## Cs2Zn3N2Se (P6/mmm)
DFT-LDA results
lowest ω_opt(Γ) (< 0 if imaginary): -47.90 cm-1

## ordered Na0.5Li0.5TaS3 (Cmmm)
MACE-MPA-0 (machine-learned potential) results
lowest ω_opt(Γ) (< 0 if imaginary): -183.2 cm-1

## InGa3Se3S (P3m1)
r2SCAN+rVV10 results
lowest ω_opt(Γ) (< 0 if imaginary): 19.53 cm-1

## NiAs-type PtSb, +1% biaxial strain in the (11-20) plane
GGA-PBE results
lowest ω_opt(Γ) (< 0 if imaginary): 47.07 cm-1

## Hf3V2N5 (Immm)
MACE-MPA-0 (machine-learned potential) results
lowest ω_opt(Γ) (< 0 if imaginary): 83.79 cm-1

## TiO2 (Fd-3m), -2.25% biaxial strain in the (110) plane, other dimensions held
GGA-PBEsol results
lowest ω_opt(Γ) (< 0 if imaginary): -128.6 cm-1
orientationally averaged electronic relative permittivity εr,∞: 3.193
orientationally averaged refractive index in the long-wavelength limit: 1.787
experimental value: unstrained TiO2 (phase not stated): refractive index = 2.9 (at 488 nm, 298 K); unstrained TiO2 (rutile, P42/mnm): electronic permittivity = 7.3 (square of refractive index)

## Pb2In2O5 (Ima2)
SevenNet-0+D3(BJ) (machine-learned potential) results
lowest ω_opt(Γ) (< 0 if imaginary): 47.47 cm-1

## MgTeO4 (Cmcm)
GGA-PBEsol results
lowest ω_opt(Γ) (< 0 if imaginary): 87.99 cm-1
orientationally averaged electronic relative permittivity εr,∞: 3.611
orientationally averaged refractive index in the long-wavelength limit: 1.900

## NbTi3Si4 (Pmmm)
PET-OMat-S (machine-learned potential) results
lowest ω_opt(Γ) (< 0 if imaginary): -28.16 cm-1

## L10 NiFe
GGA-PBEsol results
lowest ω_opt(Γ) (< 0 if imaginary): 213.4 cm-1

## cubic Laves phase ZrFe2
SevenNet-0 (machine-learned potential) results
lowest ω_opt(Γ) (< 0 if imaginary): 136.1 cm-1

## SiO2 (P3121), +3.6% biaxial strain in the (0001) plane
DFT-LDA results
lowest ω_opt(Γ) (< 0 if imaginary): 106.5 cm-1
orientationally averaged electronic relative permittivity εr,∞: 2.439
orientationally averaged refractive index in the long-wavelength limit: 1.562
extraordinary minus ordinary refractive index: -0.002
experimental value: unstrained SiO2 (quartz, P3121): refractive index = 1.544 (at 589 nm, birefringent), size of the birefringence = 0.0091 (single crystal, at 589 nm, positive uniaxial); unstrained SiO2 (α-quartz, P3121): electronic permittivity = 2.4